Computed values

ordered Cs0.5Na0.5FeO2 (space group R-3) was studied in r2SCAN+U, where its net magnetization equals 0.00 μ_B/atom.